First-principles data

Formula	Symmetry	Case	Functional	Result
B2 C1 O1	I-42d, no. 122	pressurized to 5 GPa	HSE	theoretical smallest direct gap 5.000 eV
RuGa3	P42/mnm	-	GGA-PBEsol	highest zone-centre vibration of the computed cell 316.2 cm⁻¹